Compound, Symmetry, Case, measured, Method, Remark, Result
hexagonal titanium molybdenum nitride (TiMo3N4), #194, -, -, GGA-PBEsol, -, lattice constant a 5.664 Å; lattice constant c 5.590 Å
hcp La, -, "(10-10) surface plane, d_slab = 6.3 Å", "bulk La (fcc, Fm-3m): band gap 0 eV (a metal, no gap)", DFT-LDA, -, calculated band gap 0.00 eV
TaNbAl6, C2/m, "neutral Al vacancy (next to 8 Al, 3 Nb and 1 Ta), 24-atom cell, from the pure elements", -, PET-OMat-S (machine-learned potential), -, defect formation energy 2.20 eV
α-Zr, #194, "(0001) surface plane, d_slab = 10.2 Å", Zr (P63/mmc): work function 3.93 eV (mean of literature values), GGA-PBEsol, -, work function 4.28 eV
LaPd2Sb2, P4/nmm, "(100) surface, 7.0 Å film", -, r2SCAN meta-GGA, -, mean distance to the nearest neighbour 2.757 Å; distance between the film's outermost nuclei 5.360 Å; shortest distance between two atoms 2.549 Å
theta-CuAl2, #140, "(101) surface plane, d_slab = 5.6 Å", -, EAM (force field), -, surface energy 1.22 J/m2
Ni-Fe compound Ni3Fe, -, "thin film exposing the (111) face, thickness ≈ 10 Å, Pt substituted for the outermost Ni", -, GGA-PBE, -, mean distance to the nearest neighbour 2.495 Å; height between the outermost atoms 8.543 Å; distance from a replaced site to the nearest atom of the rest of the film 2.506 Å
orthorhombic In3PAs2, #44, -, -, DFT-LDA, doubtful, shear modulus (Hill average) 27.88 GPa; Young's modulus (Hill average) 73.08 GPa; Poisson's ratio (Hill average) 0.310; Vickers hardness (empirical estimate) 4.210 GPa; longitudinal speed of sound in a polycrystal 4.284 km/s; transverse speed of sound in a polycrystal 2.246 km/s
monoclinic Ni-Al compound Ni3Al4, #12, -, -, GGA-PBEsol, -, shortest distance between two atoms 2.378 Å
monoclinic yttrium tantalum niobium oxide (Y2TaNbO8), #3, -, -, GGA-PBE, -, volume 12.5 Å³/atom
tetragonal iron zirconium silicide (Fe2ZrSi2), #139, "(100) surface plane, d_slab = 3.8 Å", -, DFT-LDA, doubtful, calculated band gap 0.00 eV
tetragonal Si3C, #115, -, -, r2SCAN meta-GGA, -, lattice constant a 3.428 Å; lattice constant c 4.999 Å
Cs2Mg2Br3I3, P-6m2, -, -, BLYP+D3, -, mean electron mass 0.29 m_e
SnSi5Ge6, P3m1, "B substituting for Si (site 3 of 5), 1 in 15", -, GGA-PBEsol, doubtful: it includes the strain energy of another functional's geometry, substitution energy 0.63 eV
orthorhombic La-Pb compound La3Pb7, #65, -, -, GGA-PBEsol, -, volume 29.5 Å³/atom
orthorhombic Pt-Pd-Au compound Pt2PdAu, #25, -, -, PW91, "doubtful: the average over energy may be far from the value at the Fermi level itself, and can even change the other way", density of states within about 0.4 eV of the Fermi level 1.201 states/eV per atom